Calculated properties

Al₂In₃NAs₃Sb (Cm, No. 8) by PET-OMAD-S (machine-learned potential) -> average volume per atom 23.7 Å^3/atom
Ba2SH2 (P-3m1) by r²SCAN -> average volume per atom 25.9 Å^3/atom
Sc₂CuGa₃ (P3m1, No. 156) by PBEsol -> average volume per atom 16.8 Å^3/atom
Ti₂NbMo₅ (I4/mmm, No. 139) by PET-OMAD-S (machine-learned potential) -> average volume per atom 15.5 Å^3/atom